tetragonal SrRuCoAs₂ (I-4m2) | r2SCAN+SOC | volume 19.1 Å^3/atom
SnGeS4 (Cmmm) | SevenNet-0 (machine-learned potential) | volume 23.5 Å^3/atom
orthorhombic LaAgAuSi₂ (F222) | MS0 | volume 19.1 Å^3/atom
Cu2Al (I4/mmm) | HSE06 hybrid DFT | volume 12.7 Å^3/atom